Computed values

[HSE06+D3(BJ)] O vacancy with added N near the interface of amorphous HfO2 on monolayer WSe2, 2.0 Å into the amorphous HfO2 from interface 1 (remark: one site in one model; includes a wider rearrangement of the stack; this method missed its lab check): transition level above valence band of monolayer WSe2 (+1/-1) = 0.22 eV